DFT-LDA run on a 3-layer stack of GaSe in AbbA BaaB AbbA stacking, sites lettered from the bottom, anions in capitals (remark: not checked against measurements) finished: computed band gap = 1.35 eV
HSE06 on r2SCAN+rVV10 geometries run on Ba-doped tetragonal (P42/nmc) ZrO2 with Ba on 6.25% of cation sites and compensating vacancies on 3.12% of O sites, fully relaxed Zr30Ba2O62 supercell, one special quasi-random structure (remark: not checked against measurements; the tetragonal cell is distorted, and is tetragonal only on average) finished: computed band gap (counting any defect levels) = 5.32 eV
HSE06 on r2SCAN+rVV10 geometries run on Al0.67Sc0.33N with 8.33% cation-site Ga doping in the layered-hexagonal (h-BN-type) phase, layers held planar, epitaxial constraint: wurtzite-phase (0001), biaxial strain +3%, single quasirandom configuration, Al28Sc16Ga4N48 (remark: this method missed its lab check) finished: computed band gap (counting any defect levels) = 2.71 eV
HSE06 on r2SCAN+rVV10 geometries run on antiparallel HfSe2/GaSe heterobilayer with AbbA BaC stacking (HfSe2 on top), stacking sequence read from the bottom up, capital letters denote anions, lattice-matched by strain (remark: not checked against measurements) finished: computed band gap = 1.28 eV
HSE06 on r2SCAN+rVV10 geometries run on polar Pca2₁ phase of ZrO2 with 6.25 cat.% Lu and compensating vacancies on 1.56% of O sites, (001) film, 0% epitaxial strain, one Zr30Lu2O63 SQS supercell (remark: not checked against measurements) finished: computed band gap (counting any defect levels) = 4.85 eV
HSE06 on r2SCAN+rVV10 geometries run on polar orthorhombic (Pca21) ZrO2 with B on 6.25% of the cation sites and compensating vacancies on 1.56% of the O sites, stress-free, one quasi-random Zr30B2O63 cell, lowest unconstrained path found for polarization reversal in 32 formula units (remark: the saddle is unconfirmed) finished: computed band gap (at the transition state) = 5.55 eV
HSE06 on r2SCAN+rVV10 geometries run on wurtzite Al0.67Sc0.33N with Ga on 25% of the cation sites, stress-free, one quasi-random Al20Sc16Ga12N48 cell, lowest unconstrained path found for polarization reversal in 48 formula units finished: computed band gap (at the transition state) = 3.95 eV
HSE06 on r2SCAN+rVV10 geometries run on Ca/Ti co-doped zinc-blende AlN (4.17% Ca and 4.17% Ti, as fractions of cation sites), fully relaxed Al44Ca2Ti2N48 supercell, one special quasi-random structure (remark: this method missed its lab check) finished: computed band gap (counting any defect levels) = 3.08 eV
HSE06 on r2SCAN+rVV10 geometries run on (Y + Cl)-doped rutile TiO2 (8-f.u. cell, 2 Ti replaced with Y, 2 O replaced with Cl), lowest arrangement found, stress-free, space group Imma (remark: not checked against measurements) finished: computed band gap = 3.59 eV
HSE06 on r2SCAN+rVV10 geometries run on HfO2, tetragonal, S.G. P42/nmc, cation sites 6.25% Sc and 6.25% Ta, fully relaxed Hf28Sc2Ta2O64 supercell, one special quasi-random structure (remark: not checked against measurements) finished: computed band gap (counting any defect levels) = 5.58 eV
HSE06 on r2SCAN+rVV10 geometries run on Pca2_1 HfO2:(Gd,Ti) with 12.5% Gd and 6.25% Ti on the cation sublattice and 3.12% charge-compensating V_O on the O sublattice, fully relaxed Hf26Gd4Ti2O62 supercell, one special quasi-random structure (remark: not checked against measurements; the polar phase is strongly distorted; 4f levels left out) finished: computed band gap (counting any defect levels) = 4.60 eV
r2SCAN+rVV10 run on Ba-doped monoclinic Hf0.5Zr0.5O2 (P21/c) with Ba on 3.12% of cation sites and charge-compensating vacancies on 1.56% of O sites, Zr16Hf15BaO63 SQS supercell, one configuration, matched to the polar phase's (001) plane at 0% biaxial strain, own lowest-energy orientation (remark: not checked against measurements) finished: computed band gap (counting any defect levels) = 4.30 eV
r2SCAN+rVV10 run on co-substituted layered hexagonal AlN (no buckling allowed) with Zn at a cation fraction of 2.08% and O at an anion fraction of 2.08%, fully relaxed Al47ZnN47O supercell, one special quasi-random structure (remark: the same calculation in HSE06 missed its lab check) finished: computed band gap (counting any defect levels) = 3.91 eV
DD-PBE0 on r2SCAN+rVV10 geometries run on perovskite CaTiO3 with 1 Sc for Ti and 1 Nb for Ti in 8 formula units, lowest arrangement found, stress-free, space group P1 (remark: not checked against measurements) finished: computed band gap = 3.83 eV
HSE06 on r2SCAN+rVV10 geometries run on AbC/AcB structure of antiparallel (AP) bilayer HfSe2, with +2% biaxial strain applied, stacking notation starts at the bottom, capitals mark anions (remark: not checked against measurements) finished: computed band gap = 1.49 eV
HSE06 on r2SCAN+rVV10 geometries run on Si-doped polar orthorhombic Hf0.5Zr0.5O2 (Pca2₁) with Si on 6.25% of cation sites, film orientation (111), biaxial strain -2%, one Hf15Zr15Si2O64 SQS, switching path: uniform, via tetragonal (remark: the tetragonal structure is distorted) finished: computed band gap (at the transition state) = 5.62 eV